First-principles data

PBEsol0 run on Zr2TiHfO8 [P-42m, No. 111] (remark: doubtful: it includes the strain energy of another functional's geometry) finished: mixing energy relative to HfZrO4 and TiZrO4 in the Pban structure = -10.97 meV atom⁻¹